DFT results

At the r2SCAN level, a neutral V-on-Co antisite (site 2 of 3) in VCo7 (P-6m2) (24-atom cell) (remark: doubtful) shows a density of states within about 0.4 eV of the Fermi energy of 0.904 states/eV per atom, a DOS spin polarization near E_F of -45.56 %, a cell spin magnetic moment of 23.55 μ_B and a maximum local spin moment of 1.895 μ_B.

According to rev-vdW-DF2, TaPdTe5 (Cmcm) has a density of states within about 0.4 eV of the Fermi energy of 0.339 states/eV per atom.

According to BEEF-vdW, Al5Co2Cu2Pt (C2/m, #12) has a density of states within about 0.4 eV of the Fermi energy of 0.452 states/eV per atom.

At the MS0 level, a neutral gold-site vacancy in AuGa2Zr (P4/mmm, #123) (32-atom cell) shows a density of states within about 0.4 eV of the Fermi energy of 0.404 states/eV per atom.

At the r2SCAN level, a neutral calcium-site vacancy (next to 3 Ca, 1 La and 12 Pt) in Ca3LaPt8 (P1, #1) (36-atom cell) shows a density of states within about 0.4 eV of the Fermi energy of 0.550 states/eV per atom.

At the HSE06 level, KHfBr3 (P63/mmc) shows a density of states within about 0.4 eV of the Fermi energy of 0.280 states/eV per atom.

According to rMS-RPBEl, a lutetium substitutional on scandium in B4CaSc (P6/mmm, #191) (1 in 4) has a density of states within about 0.4 eV of the Fermi energy of 0.218 states/eV per atom.

According to r2SCAN, AlCuPt2 (P4/mmm, #123) has a density of states within about 0.4 eV of the Fermi energy of 0.204 states/eV per atom.

According to mBEEF, a barium substitutional on potassium in K2O6RuSc (Fm-3m, #225) (1 in 8) has a density of states within about 0.4 eV of the Fermi energy of 0.472 states/eV per atom.

According to rev-vdW-DF2+U, PrPd2Si2 (I4/mmm) (remark: not the ground state) has a density of states within about 0.4 eV of the Fermi energy of 1.047 states/eV per atom, a DOS spin polarization near E_F of 43.94 % and a maximum local spin moment of 1.809 μ_B.

According to HSE06, a gallium substitutional on silicon in Fe2Si (P-3m1, #164) (1 in 12) has a density of states within about 0.4 eV of the Fermi energy of 0.374 states/eV per atom, a DOS spin polarization near E_F of -32.47 %, a cell spin magnetic moment of 53.74 μ_B and a maximum local spin moment of 2.965 μ_B.

At the PBEsol level, a tellurium substitutional on antimony in In4N2PSb (Amm2, #38) (1 in 4) shows a density of states within about 0.4 eV of the Fermi energy of 0.214 states/eV per atom.

According to HSE06, Ba3Pt7B2 (C2/m) has a density of states within about 0.4 eV of the Fermi energy of 0.214 states/eV per atom.

At the PBEsol level, a neutral O interstitial in La3Pd4 (R-3) (28-atom cell) shows a density of states within about 0.4 eV of the Fermi energy of 0.538 states/eV per atom.

According to HSEsol, a neutral gold-on-silver antisite in Ag3Au2La3 (P-62m, #189) (24-atom cell) has a density of states within about 0.4 eV of the Fermi energy of 0.605 states/eV per atom.

At the vdW-DF2 level, Ni substituting for Co in MgLa4Co (F-43m) (1 in 4) shows a density of states within about 0.4 eV of the Fermi energy of 1.216 states/eV per atom.